Simulation summary

formula & symmetry & case & functional & remark & result & measured \\
\hline
(001)-oriented fcc Co surface & - & thickness t = 10.4 Å & DFT-PBE & - & DOS near EF (about ±0.2 eV) 1.115 states/eV per atom; spin polarization around the Fermi energy -74.35 %; maximum spin magnetic moment on a single atom 1.828 μ_B & - \\
(100)-oriented Sn2La surface & Cmmm & thickness t = 6.8 Å & DFT-PBEsol & - & DOS near EF (about ±0.2 eV) 0.942 states/eV per atom & - \\
(0001)-oriented Fe2O3 surface & R-3c & thickness t = 6.6 Å & DFT (LDA) & - & DOS near EF (about ±0.2 eV) 0.999 states/eV per atom; spin polarization around the Fermi energy -67.60 %; maximum spin magnetic moment on a single atom 3.352 μ_B & - \\
TiRhCoAl & P4mm & (110) surface, 4.2 Å film & DFT-PBEsol & - & DOS near EF (about ±0.2 eV) 0.775 states/eV per atom & - \\
FeNaO2 & R-3m & - & RPBE & - & DOS near EF (about ±0.2 eV) 0.678 states/eV per atom; ⟨vF⟩ 0.544 10⁵ m/s; spin polarization around the Fermi energy -100 %; maximum spin magnetic moment on a single atom 0.857 μ_B & FeNaO2 (β, Pna21): ordered moment = 4.2 μB (for Fe, 290 K) \\
HfTiSi2 & Pmc21 & (010) surface, 5.1 Å film & DFT-PBE & - & DOS near EF (about ±0.2 eV) 1.081 states/eV per atom & - \\
L12 Ni3Fe & Pm-3m & (111) surface, 4.1 Å film & WC & - & DOS near EF (about ±0.2 eV) 1.214 states/eV per atom; spin polarization around the Fermi energy -66.67 %; maximum spin magnetic moment on a single atom 2.897 μ_B & - \\
(111)-oriented α-Sn surface & Fd-3m & hydrogen-terminated film, 18.8 Å thick & DFT-PBEsol & doubtful & DOS near EF (about ±0.2 eV) 0.026 states/eV per atom & - \\
AgZr2 & - & (001) film, thickness of about 12 Å, with substitution of the outermost Zr by Hf & DFT-PBEsol & - & DOS near EF (about ±0.2 eV) 1.555 states/eV per atom & - \\
Zr2CN & R-3m & - & DFT-PBEsol & - & DOS near EF (about ±0.2 eV) 0.268 states/eV per atom & - \\
Ta & Im-3m & (110) surface, 9.3 Å film & DFT-r2SCAN & - & DOS near EF (about ±0.2 eV) 1.228 states/eV per atom & - \\
(001)-oriented AlCu5 surface & P2/m & thickness t = 12.6 Å & DFT-PBE & - & DOS near EF (about ±0.2 eV) 0.313 states/eV per atom & - \\